First-principles data

| formula | space group | method | mean Bader atomic volume of lanthanum [Å3] | mean Bader atomic volume of beryllium [Å3] | mean Bader atomic volume of antimony [Å3] |
|---|---|---|---|---|---|
| La2BeSb4 | P-4m2 | r2SCAN+rVV10 | 22.8 | 4.2 | 35.1 |